Task: estimate the r2SCAN meta-GGA result for trigonal AuSnSb in P3m1.
Answer: cell parameter a 4.128 Å, lattice parameter c 5.062 Å, volumetric mass density 9.725 g/cm³, average nearest-neighbor distance 2.796 Å, d_min(Sb–first shell) 2.789 Å and maximum distance from Sb to its first-shell neighbors 2.789 Å

Q: What does HSE12 give for tetragonal Hf4FeNi in P4/mmm (remark: without LO-TO splitting)?
A: The highest optical phonon frequency at Γ is 213 cm^-1.

Q: What does HSE06 hybrid DFT give for Li4RaSb2 in R-3m (-1% biaxial strain in the (0001) plane)?
A: The atomic volume is 25 Å^3/atom.

Task: estimate the SCAN+rVV10 result for monoclinic K2HOCl in P21/m (remark: doubtful: it includes the strain energy of another functional's geometry).
Answer: E_form -1.8 eV/atom

Q: What does DFT-LDA give for TiRuAl in P-62m?
A: The DOS near E_F (about ±0.2 eV) is 0.895 states/eV per atom.

Task: estimate the DFT (PBEsol) result for orthorhombic NbCu in Cmcm (remark: without LO-TO splitting).
Answer: highest optical phonon frequency at Γ 252 cm^-1

Task: estimate the r2SCAN meta-GGA result for monoclinic CsRbPbZn2S4 in Cm.
Answer: hole eff. mass (directional harmonic avg.) 1.174 m0, ω_max(Γ) of the simulation cell 321.8 cm^-1 and mixing enthalpy with respect to C2/m Cs2PbZn2S4 and C2/m Rb2PbZn2S4 2.614 meV atom⁻¹

Q: What does DFT (PBEsol) give for tetragonal BeHgGe2As4 in I-42m?
A: The E_form is 0.0 eV/atom.